Computed values

- orthorhombic Au1 Cu4 La2 Si3 (space group C222, no. 21), gallium atom occupying a silicon lattice site (Ga_Si) (5-fold site), 1 in 9: PET-OMAD-S (machine-learned potential) substitution energy E_sub 0.49 eV
- orthorhombic Cd2 Se1 Te2 Zn1(010) (space group Cmc2_1, no. 36), 11.4 Å film: r2SCAN conduction band minimum below the vacuum level 3.88 eV
- rhombohedral Au1 Cu2 Y4 Zn1 (space group R-3m, no. 166), lithium atom occupying a gold lattice site (Li_Au), 1 in 4: r2SCAN+SOC DOS near EF (about ±0.4 eV) 0.661 states/eV per atom
- orthorhombic Ag1 Ba1 (space group Pnma, no. 62): r2SCAN formation energy from the elements -0.27 eV/atom
- hexagonal Ge6 Hf1 Ni6(10-11) (space group P6/mmm, no. 191), 11.4 Å film: BEEF-vdW (remark: doubtful: it includes the strain energy of another functional's geometry) surface energy σ 1.19 J m-2
- trigonal Au3 Cu5 Sn8 (space group P-3m1, no. 164), neutral gold antisite on the tin site (Au_Sn) (site 4 of 4), 48-atom cell: HISS DOS near EF (about ±0.4 eV) 0.279 states/eV per atom
- tetragonal Ca3 Se4 Sn1(110) (space group P4/mmm, no. 123), 5.9 Å film: r2SCAN conduction band minimum below the vacuum level 2.35 eV
- MnCoGe (space group P63/mmc), (10-10) surface, 10.4 Å film: HISS (remark: doubtful: it includes the strain energy of another functional's geometry) surface energy σ 1.26 J m-2